Computed values

In2AlSb3 [I-4m2, #119], -0.5% biaxial strain in the (001) plane
functional: PET-OMat-S (machine-learned potential)
energy relative to the unstrained structure: 0.293 meV/atom
direction-averaged in-plane stress σ_ip (positive for tension): -0.277 GPa

In4Al2P3Sb3 [P3m1], +2.25% uniaxial strain along [0001], other dimensions held
functional: GGA-PBE
energy relative to the unstrained structure: 4.480 meV/atom
applied uniaxial stress (σ > 0 for tension): 2.142 GPa

YScAlN3 [P3m1, #156], +0.5% biaxial strain in the (0001) plane
functional: GGA-PBEsol
energy relative to the unstrained structure: 0.730 meV/atom
direction-averaged in-plane stress σ_ip (positive for tension): 2.251 GPa

Cd3SSeTe [P3m1], +3% biaxial strain in the (0001) plane
functional: PET-OMat-S (machine-learned potential)
energy relative to the unstrained structure: 12.44 meV/atom
direction-averaged in-plane stress σ_ip (positive for tension): 2.105 GPa

In2Ga2AlP5 [R3m, #160], -1.2% biaxial strain in the (0001) plane
functional: GFN1-xTB (tight binding)
energy relative to the unstrained structure: 2.923 meV/atom
direction-averaged in-plane stress σ_ip (positive for tension): -1.678 GPa

Ni2AgCuAl2 [Amm2, #38], +2.4% biaxial strain in the (001) plane
functional: PET-MAD-S 1.6 (machine-learned potential)
energy relative to the unstrained structure: 12.90 meV/atom
direction-averaged in-plane stress σ_ip (positive for tension): 5.434 GPa

GaAl4Sb5 [Imm2, #44], -2.25% biaxial strain in the (010) plane, other dimensions held
functional: PET-OMAD-S (machine-learned potential)
energy relative to the unstrained structure: 11.70 meV/atom
direction-averaged in-plane stress σ_ip (positive for tension): -3.011 GPa

Ga6P3As2Sb [Cm], +2% biaxial strain in the (010) plane, other dimensions held
functional: MACE-MPA-0+D3(BJ) (machine-learned potential)
energy relative to the unstrained structure: 9.347 meV/atom
direction-averaged in-plane stress σ_ip (positive for tension): 3.195 GPa

Ga4AlAs4Sb [Imm2, #44], -3.6% uniaxial strain along [001], other dimensions held
functional: GGA-PBE
energy relative to the unstrained structure: 9.636 meV/atom
applied uniaxial stress (σ > 0 for tension): -3.463 GPa

Y3AlO6 [R3, #146], -2.4% uniaxial strain along [11-20]
functional: PET-MAD-S 1.6 (machine-learned potential)
energy relative to the unstrained structure: 4.593 meV/atom
applied uniaxial stress (σ > 0 for tension): -4.660 GPa

A-type lutetium sesquioxide [P-3m1, #164], -1.5% biaxial strain in the (0001) plane
functional: PBE+D3
energy relative to the unstrained structure: 5.245 meV/atom
direction-averaged in-plane stress σ_ip (positive for tension): -4.500 GPa

In5PAs4 [I-4m2, #119], +1.5% uniaxial strain along [110]
functional: GGA-PBEsol
energy relative to the unstrained structure: 0.893 meV/atom
applied uniaxial stress (σ > 0 for tension): 0.745 GPa